Simulation summary

InGa4As4Bi in Imm2 by PET-MAD-S 1.6 (machine-learned potential) (remark: without LO-TO splitting) => ω_max(Γ) 260 cm⁻¹
stannite-type CdCu2GeTe4, at 1.5 GPa by r2SCAN meta-GGA (remark: without LO-TO splitting) => ω_max(Γ) 231 cm⁻¹